{"compound": "a-SiO₂ (4.1 OH/nm²)", "system": "butyl(dimethylamino)dimethylsilane adsorbed, 1.45 nm² cell, gas at 10 Pa", "method": "transition-state theory on rev-vdW-DF2//r²SCAN+rVV10", "remark": "not checked against measurements; one patch of a glass that a learned potential made; the slab has a lower form", "base-10 logarithm of the equilibrium fractional coverage of the intact adsorbate at 250 °C, without reactions": -4.8}